At the PBEsol on HSE06 geometries level, a Ge-on-N substitution in wurtzite GaN (charge +1, spin 1, about C3v symmetry, nucleus: Ga with 3 N at 1.90 to 1.92 Å and 1 Ge at 2.35 Å, 2.35 Å from the atom with the most spin, mean of 3 alike) (remark: the isotropic part lacks core polarization) shows an isotropic ⁶⁹Ga hyperfine coupling a of 34.9 MHz and an axial ⁶⁹Ga hyperfine coupling b (A∥ = a + 2b) of 24.3 MHz.

According to r²SCAN+rVV10//rev-vdW-DF2, NH2 adsorbed on Mo(110) precovered with 1.7 C6H6 per nm² (1.75 nm² cell) (remark: the same calculation in rev-vdW-DF2 missed its lab check on clean surfaces; the clean surface's cell may differ in width) has a change in adsorption energy from the clean surface (positive if weaker) of 0.08 eV.

According to r²SCAN with half a core hole, an O atom (neighbours Ga at 1.83 Å (which has 4 O), Ga at 1.89 Å (4 O), Zn at 2.01 Å (4 O)) in amorphous In-Ga-Zn oxide (In:Ga:Zn = 1:3:2) (defect-free, quenched sample 4, 1 eV broadening, energy scale calibrated to ZnO's measured peak) (remark: such values missed their lab check; a learned potential made the glass) has an onset of the O K-edge absorption (where the cross-section reaches 0.25 Mb) of 532.72 eV, a centroid of the O K-edge absorption (over 528 to 548 eV) of 539.09 eV, a peak energy of the O K-edge absorption (1st of 2 peaks) of 538.6 eV and a peak energy of the O K-edge absorption (2nd of 2 peaks) of 547.1 eV.

At the HSE06 level, Zn on Al's site in α-Al2O3 (space group R-3c) (in its lowest form at each charge) (remark: the supercell may bias an open shell's anisotropy; not checked against measurements) shows a transition level above the valence band top at a hydrostatic volume change of -1.5% (+1/0) of 0.564 eV, a transition level above the valence band top at -2% biaxial strain in the (001) plane (+1/0) of 0.521 eV and a transition level above the valence band top at -1% strain under uniaxial stress along [100] in the most favourable orientation (+1/0) of 0.535 eV.

At the RPBE//r²SCAN+rVV10 level, the reaction O-H* + SiMe2(NMe2)2 → O-SiMe2(NMe2)* + HNMe2 (first ligand exchange) on hydroxylated HfO2 (monoclinic) (-111), 2.3 terminal + 2.3 bridging OH/nm^2 (1.31 nm² cell) (remark: not checked against measurements; other bonds change too) shows a reaction energy (from the separated reactants to the separated products) of -0.54 eV, a reaction energy (from the separated reactants to the adsorbed products, before desorption) of -0.18 eV and a desorption energy of the gaseous product of -0.35 eV.

According to HSE06, an O vacancy near the interface of GeO2 on Ge(001) (0.6 Å into the amorphous GeO2 from interface 1, total charge +1, reaction: among the atoms of Ge-H-Ge, a step that breaks Ge-H and forms Ge-Ge and O-H) (remark: one path at one site in one model; a more direct path may be much lower; an end point may not be fully relaxed; may include a change elsewhere in the stack; more than one step, with one saddle converged; not checked against measurements) has a forward barrier of 1.37 eV.

At the optB88-vdW//rev-vdW-DF2 level, the surface reaction SiH_ads → H_ads + Si_ads on the mixed Co–Si termination of CoSi(100) (remark: the same calculation in rev-vdW-DF2 missed its lab check) shows an activation barrier from the adsorbed reactant of 0.03 eV.

At the r²SCAN ΔSCF on r²SCAN+rVV10 geometries level, a C atom (in C2H4O; bonded to 3 H and C) of reacted MeCHO (inserted into a surface Si-O bond) on dried amorphous SiO2, with strained, exposed Si and 1.4 free OH per nm² (coverage 0.69 per nm²) (remark: its lab check passed, but had no case like this; one small patch, and a learned potential made the glass; the surface is metastable, as it has a lower form; other products may be lower) shows a core-level C 1s binding energy (from the vacuum level of the adsorbate-free surface, calibrated to one measured line) of 290.42 eV.

According to r²SCAN+rVV10, the reaction SiMe2(nBu)(NMe2) → C8H20NSi* + H* (by C-H scission, with the H going to the surface's N; SiMe2(nBu)(NMe2) = butyl(dimethylamino)dimethylsilane) on bare TiN(100) (1.16 nm² cell) (remark: crowded by its periodic images) has a Bader charge of the reacting Ti atom at the transition state of 1.86 e, a Bader charge of the reacting N atom at the transition state of -1.75 e, a Bader charge of the reacting C atom at the transition state of -1.18 e and a Bader charge of the reacting H atom at the transition state of 0.33 e.

According to harmonic transition-state theory on optB88-vdW//rev-vdW-DF2, the reaction Ru(C6H6)(chd)* → Ru(chd)* + C6H6* on Ru(0001) precovered with 5.0 O per nm² (1.59 nm² cell, chd: 1,3-cyclohexadiene) (remark: the same calculation in rev-vdW-DF2 missed its lab check on clean surfaces' barriers; any barrier to entering the layer is left out; DFT didn't follow the whole path; the saddle is mainly another motion than the bond's breaking; may be too fast, as any rise to the separated fragments isn't counted) has a log10 of the reaction probability per collision from the gas (300 °C, if the layer doesn't block it) of -2.1.

At the ωB97M-V/SMD//B3LYP-D4 level, the aqueous cleavage of the Si-O bond of Si(CH3)3-OSi(OH)3 (a cluster model of a silylated oxide or low-k film) by acid hydrolysis with H3O⁺ (3 further explicit waters, etchant at 1 mol/L, direct path with no adduct) (remark: this method missed its lab check; probably too high, as the hydronium must stay beside the bond) shows a gas-phase electronic part of the Gibbs energy barrier at 25 °C of -25.9 kJ/mol, a continuum solvation part of the Gibbs energy barrier at 25 °C of 56.0 kJ/mol, a zero-point part of the Gibbs energy barrier at 25 °C of 8.5 kJ/mol, a thermal enthalpy part of the Gibbs energy barrier at 25 °C of -1.2 kJ/mol and an entropic (-TΔS) part of the Gibbs energy barrier at 25 °C of 56.0 kJ/mol.

According to LC-ωPBE-D3(BJ)/SMD//B3LYP-D4, Ge–O bond scission in Ge(OH)3-OGeH3, a molecular model of GeO2, via acidic hydrolysis with H3O⁺ in water (3 further explicit waters, etchant at 1 mol/L, associative path) (remark: this method missed its lab check; probably too high, as the hydronium must stay beside the bond) has a Gibbs energy of the reactant complex relative to the separated reactants (25 °C) of 36.2 kJ/mol, a Gibbs energy of the first transition state relative to the separated reactants (Ge-O forms and H transfer, 25 °C) of 43.9 kJ/mol, a Gibbs energy of the intermediate relative to the separated reactants (adduct, 25 °C) of 40.9 kJ/mol, a Gibbs energy of the second transition state relative to the separated reactants (Ge-O breaks and 2 H transfers, 25 °C) of 58.0 kJ/mol and a Gibbs energy of the product complex relative to the separated reactants (25 °C) of 35.0 kJ/mol.

At the r²SCAN level, the Frank partial at the edge of an interstitial-type faulted loop in BP (space group F-43m, no. 216) (Burgers vector 1/3⟨111⟩, line along ⟨110⟩, fault plane (111), lowest core structure found, dipole array with cores 16 Å apart) (remark: the same calculation in HSE06 missed its lab check; the cell has little or no gap, so it may not be converged; an electronic state is unsure; bands overlap or are partly filled) shows a highest filled level above the bulk valence band (over both cores, with a bulk gap of 1.42 eV) of 0.95 eV and a lowest empty level above the bulk valence band (over both cores, with a bulk gap of 1.42 eV) of 0.94 eV.

At the r²SCAN on r²SCAN+rVV10 geometries level, an F atom (bonded to Si of the surface; one of 3 alike) of reacted SF6 (split into F3S (on Co) and 3 × F (on Si)) on bare CoSi2(111), ending in a Si-Co-Si trilayer (coverage 0.91 per nm²) (remark: other products may be lower) shows a Bader charge of F (ground state) of -0.86 e, a Bader charge of F (with the core hole, counting its charge) of -0.09 e, an adsorbate's gain of Bader electrons with the core hole (which overstates the charge transfer) of 0.38 and a range of the initial-state F 1s shifts over the like atoms (highest less lowest) of 0.05 eV.

At the r²SCAN+rVV10 level, a lone Re atom on a free-standing graphene membrane with a divacancy, 4 of its perimeter carbon atoms being replaced by N (where it lands, in a periodic sheet of 70 atoms) shows a work function (on the atom's side) of 4.08 eV.

At the transition-state theory on optB88-vdW//r²SCAN+rVV10 (no better than guessing on published processes) level, the initial uptake of bis(ethylcyclopentadienyl)ruthenium after the inhibitor (dimethylamino)trimethylsilane (100 Pa; a full layer wherever it stays) on bare Ru(0001) vs. methylated amorphous SiO2 standing in for SiOCH, σ(Si-CH3) = 2.8 nm⁻², σ(OH) = 1.4 nm⁻² (precursor at 10 Pa) (remark: r2SCAN+rVV10 missed its lab check on sticking probabilities; first steps on ideal surfaces, not a film's selectivity; one patch of a glass that a learned potential made; the slab may have a lower form; this approach missed its lab check on selectivity; uptake on Ru(0001) is rough) shows a log10 of the uptake rate on Ru(0001) over that on SiOCH (150 °C) of 21.1, a log10 of the uptake rate on Ru(0001) over that on SiOCH (250 °C) of 16.0 and a log10 of the uptake rate on Ru(0001) over that on SiOCH (350 °C) of 12.6.

According to rev-vdW-DF2, CH2N* dissociation to HCN* + H* at the (111) surface of iridium (remark: not checked against measurements) has a reaction energy (each species adsorbed separately) of 0.27 eV.

At the HSE06-D3(BJ)//r²SCAN+rVV10 level, the reaction GeH4(g) + Cl* → H* + GeH3Cl(g) (exchange with a surface group; the two bonds swap partners) at a surface Ge atom on Cl-covered Ge(110) (1.36 nm² cell) (remark: not checked against measurements; includes a rearrangement after desorption; includes the strain of a crowded layer) shows an overall barrier (largest rise from any state to a later one, desorption included) of 1.90 eV.

At the PBE0-D3(BJ)//ωB97X-D3(BJ) level, the gas-phase ion-pair formation e⁻ + Ti(OEt)2 → Ti(OEt)⁺ + OEt⁻ + e⁻ (remark: not checked against measurements) shows a thermochemical threshold energy at 0 K of 9.30 eV.

At the ωB97M-V//ωB97X-D3(BJ) level, the gas-phase dissociative electron attachment e⁻ + GaCl2(NH3) → GaCl(NH3)⁻ (as loosely held pieces) + Cl (remark: not checked against measurements) shows a thermochemical threshold energy at 0 K of 2.52 eV.

At the ωB97X-D3(BJ) level, gaseous IrH2Cl⁻ (doublet, anion of: chlorodihydridoiridium) shows a harmonic wavenumber (mode 1 of 6 in ascending order) of 283 cm-1, a harmonic wavenumber (mode 2 of 6 in ascending order) of 284 cm-1, a harmonic wavenumber (mode 3 of 6 in ascending order) of 334 cm-1, a harmonic wavenumber (mode 4 of 6 in ascending order) of 845 cm-1, a harmonic wavenumber (mode 5 of 6 in ascending order) of 2241 cm-1 and a harmonic wavenumber (mode 6 of 6 in ascending order) of 2292 cm-1.

At the HSE06 level, O2-for-S substitution in a free-standing octahedral (1T) HfS2 monolayer (remark: such sites, shapes and spins missed their lab check) shows a net spin moment (charge +2) of 0.0 μB, a net spin moment (charge +1) of 1 μB, a net spin moment (charge 0) of 0.0 μB and a net spin moment (charge -2) of 0.0 μB.

According to HSE06, a Si-on-N substitution in 2H-AlN (in its lowest form at each charge) (remark: not checked against measurements) has a transition level above the valence band top at a hydrostatic volume change of -1.5% (0/-1) of 2.941 eV, a transition level above the valence band top at a hydrostatic volume change of +1.5% (0/-1) of 2.874 eV, a transition level above the valence band top at -2% biaxial strain in the (001) plane (0/-1) of 3.271 eV, a transition level above the valence band top at +2% biaxial strain in the (001) plane (0/-1) of 2.733 eV, a transition level above the valence band top at -1% strain under uniaxial stress along [100] in the most favourable orientation (0/-1) of 3.027 eV and a transition level above the valence band top at +1% strain under uniaxial stress along [100] in the most favourable orientation (0/-1) of 2.882 eV.

According to ωB97X-D3(BJ), gaseous AlH3(OMe2)⁺ (doublet, cation of: (dimethyl ether)trihydridoaluminium) has a largest H-Al-O angle of 112 degrees.

At the HSE06-D3(BJ)//r²SCAN+rVV10 level, the reaction O-H* + HfCl4 → O-HfCl3* + HCl at a full inhibitor layer of 3-hexyne (bound by hexyne + H* → C6H11*; 2.7 per nm²) on a-TiO2 (4.1 OH/nm²) (1.46 nm² cell) (remark: not checked against measurements; one patch of a glass that a learned potential made) shows a reaction energy (from the separated reactants to the adsorbed products) of -1.23 eV.

At the r²SCAN-D4//ωB97X-D3(BJ) level, the gas-phase dissociative electron attachment e⁻ + norbornadiene → C7H7⁻ (SMILES C1=CC2C=C[C]1C2) + H (parent molecule: bicyclo[2.2.1]hepta-2,5-diene) (remark: not checked against measurements) shows a thermochemical threshold energy at 0 K of 3.92 eV.

At the r²SCAN level, Sb-substituted In2O3 (Ia-3, 6.25% of the In sublattice, dopant concentration 1.9×10²¹ cm⁻³) (periodic array of neutral dopants, site beside 6 O, at the undoped r2SCAN lattice, no spin-orbit coupling) (remark: not checked against measurements; the conduction band edge is ill-defined) shows a shift on doping of the lowest level into which the conduction band edge splits of -0.610 eV, a spectral weight of the lowest level into which the conduction band edge splits of 78 %, a shift on doping of the second-lowest level into which the conduction band edge splits of 1.497 eV and a spectral weight of the second-lowest level into which the conduction band edge splits of 20 %.

According to scalar-relativistic r²SCAN, the isolated neutral He–Lu diatomic system (lowest electronic state found, spin-unrestricted) has an expectation value of S² (0.35 Å apart) of 3.77, an expectation value of S² (0.4 Å apart) of 3.77, an expectation value of S² (0.45 Å apart) of 3.77, an expectation value of S² (0.5 Å apart) of 0.84, an expectation value of S² (0.6 Å apart) of 0.80 and an expectation value of S² (0.7 Å apart) of 0.79.

According to one-shot HSE06 on r²SCAN+rVV10 orbitals and geometries, an unsupported (100) nanosheet comprising 6 cationic layers of orthorhombic Pca21-Hf0.5Zr0.5O2 (polar axis c, Hf and Zr in alternate planes, 1×2 cell, bare, doped with 1 La for Hf and 1 interstitial H per 51 Å² cell, dopants in the middle layers) (remark: not checked against measurements) has a solution energy (taking up hexagonal La2O3 and H2O and giving off monoclinic HfO2) of 0.619 eV per La.

At the rev-vdW-DF2 level, solid Ga(hfac)(Me)2 (molecular crystal, space group I41/a, 8 formula units per primitive cell, hypothetical packing copied from the In analogue, an ordered model of a disordered crystal) shows a density of 1.880 g/cm³, a lattice constant a of 19.946 Å and a lattice constant c of 10.901 Å.

According to HSE06 on r²SCAN geometries, a Zn atom (with a share of the trapped electrons; neighbours O at 1.98, 2.20 and 2.23 Å; nearest metal Ga at 2.42 Å; 1.77 Å from the defect) at an O vacancy (charge 0; the missing O was bonded to 1 Ga and 2 Zn; nearest metals Ga at 1.4 Å, Zn at 1.8 Å, Ga at 2.9 Å, Zn at 3.1 Å and Ga at 3.8 Å) in low-density non-crystalline InGaZnO4 (mass density 5.53 g/cm³) (remark: such values missed their lab check; a learned potential made the glass) has a quadrupole coupling C_Q of ⁶⁷Zn of -34.2 MHz and a field-gradient asymmetry η of 0.11.

At the B2GP-PLYP-D3(BJ)//ωB97X-D3(BJ) level, the process MoO2I(g) + e⁻ → MoO2(g) + I⁺(g) + 2e⁻ (remark: not checked against measurements; includes a large, rough spin-orbit shift) shows a thermochemical threshold energy at 0 K of 13.66 eV.